| Formula | Symmetry | Case | Functional | Remark | Result |
|---|---|---|---|---|---|
| PdSn | P63/mmc, no. 194 | (10-10) slab, 14.1 Å slab | N12 | doubtful: it includes the strain energy of another functional's geometry | surface formation energy 0.9 J/m² |
| MgCd3Zn2O6 | Pm | Fe substituting for Zn (site 1 of 2), 1 in 4 | HSE06 hybrid DFT | doubtful: it includes the strain energy of another functional's geometry | energy of substitution 0.1 eV |
| HfAgZn | I4mm, no. 107 | - | LDA (VWN) | - | DOS within ~0.2 eV of EF 0.807 states/eV per atom; avg. Fermi velocity vF 4.493 10⁵ m/s |
| GeAs2Te4 | R-3m, no. 166 | point defect Re_Ge, 1 in every 4 substituted | DFT (PBEsol) | doubtful: the moment doesn't fit the electron count, so bands are partly filled on this k-mesh | total spin magnetic moment of the cell 1.304 μB; largest atomic spin magnetic moment 1.023 μB |
| ordered Hf0.5Zr0.5Cu3 | Pmm2, no. 25 | point defect Fe_Cu (site 3 of 4), 1 in every 24 substituted | r2SCAN meta-GGA | - | energy of substitution 1.1 eV |
| Sc4GeS2 | P21/m, no. 11 | - | HSE06 hybrid DFT | - | DOS within ~0.4 eV of EF 0.459 states/eV per atom |
| Ti2TaNi2Al5 | P4/mbm, no. 127 | (100) slab, 17.2 Å slab | HSE12s | - | work function φ 4.1 eV |
| VSnS2Se2 | P2/m, no. 10 | - | PBEsol+DMFT | - | highest long-lived on-site d-electron moment in the paramagnetic (PM) phase 0.801 μB; largest unscreened (instantaneous) d-shell local moment 1.919 μB; quasiparticle mass enhancement factor m*/mb 1.614 |
| L12 VCo3 | - | point defect Ni_V, 1 in every 8 substituted | r2SCAN meta-GGA | doubtful | a-axis lattice constant 3.514 Å; average nearest-neighbor distance at the 12-coordinate dopant site 2.454 Å; per-atom volume change ΔV/V0 3.364 % |
| MnPt2Sn4 | R-3m, no. 166 | point defect Au_Pt, 1 in every 8 substituted | HSE06 hybrid DFT | - | DOS within ~0.4 eV of EF 0.294 states/eV per atom; electron spin polarization in an energy window around EF 7.27 %; total spin magnetic moment of the cell 16.54 μB; largest atomic spin magnetic moment 4.330 μB |
| Sc3RuGa2Al3 | P-62m | - | PET-MAD-S 1.6 (machine-learned potential) | - | G_Hill 63.84 GPa; Young's modulus E in the Hill approximation 155.6 GPa; stiffness matrix element C11 167.2 GPa; stiffness matrix element C12 37.71 GPa; stiffness matrix element C13 65.96 GPa; stiffness matrix element C33 158.3 GPa |
| Sr4Au6AlGa | Fmm2 | - | r2SCAN meta-GGA | - | heat of formation -0.7 eV/atom |